Simulation summary

r²SCAN + T-matrix and Boltzmann transport predicts that a B-on-O substitution (BO) in bixbyite indium(III) oxide in Ia-3 (q = +5, B displaced from the lattice site on relaxation, similar to a vacancy–interstitial complex, without phonon–carrier scattering) (remark: this method missed its lab check on dopants that give free carriers; the defect's scattering is probably a little low) has a κ$_{ph}$ (T = 300 K, n$_{def}$ = 1 × 10¹⁷ cm⁻³) of 13.4 W m-1 K-1, a lattice component of the thermal conductivity at 300 K with 1 × 10¹⁸ defects per cm³ of 13.3 W m-1 K-1, a k$_L$ (300 K, defect conc. 1e19 cm⁻³) of 12.4 W m-1 K-1 and a 300 K lattice thermal conductivity at a defect density of 1E20 cm-3 of 8.61 W m-1 K-1.
DFT-PBEsol gives the band of the O-H stretch of OH bonded to Hf (the lower in wavenumber of 2 such; one mode per cell) at the reacting site after the step Hf-O-H* + SiMe3(NMe2) → Hf-O-SiMe3* + HNMe2 (earlier: HfCl4 binds at O-H and loses Cl as HCl, then H2O replaces the grafted group's Cl with OH, releasing HCl (three times)) on α-cristobalite SiO$_2$(101) surface with 4.9 single silanol groups per nm² (supercell cross-section 1.6 nm²) (remark: such values missed their lab check in r2SCAN+rVV10; another conformer than in r2SCAN+rVV10; the product may have lower forms) a harmonic frequency of 3712 cm-1.